Simulation summary

1. ordered ZnS0.8Te0.2 (space group I-4m2): DFT-LDA calculated lowest direct band-gap energy E_dir 1.135 eV
2. AlB5N3P3 (space group Cm), (001) plane strained biaxially by -1.6%: GFN1-xTB (tight binding) calculated lowest direct band-gap energy E_dir 1.016 eV
3. Pb6S5Se (space group P-3m1), (0001) plane strained biaxially by +2.4%: RPBE calculated lowest direct band-gap energy E_dir 0.600 eV
4. GeSc2SeTe3 (space group Imm2): DFT (PBEsol) (remark: doubtful: the gap is so narrow that the bands may be crossed or inverted) calculated lowest direct band-gap energy E_dir 0.143 eV
5. ordered In0.75Al0.25As (space group Cm): r2SCAN meta-GGA calculated lowest direct band-gap energy E_dir 0.598 eV
6. RuSbS (space group P2_1/c), under uniaxial strain of +1.5% in the [010] direction, other dimensions fixed: DFT (PBE) calculated lowest direct band-gap energy E_dir 1.080 eV
7. cubic SrZrO3 (space group Pm-3m), +2% biaxial strain in the (111) plane: TPSS calculated lowest direct band-gap energy E_dir 3.507 eV
8. Y2GeSiO7 (space group C2/m), -3% uniaxial strain along [100], other dimensions held: DFT (PBEsol) calculated lowest direct band-gap energy E_dir 4.503 eV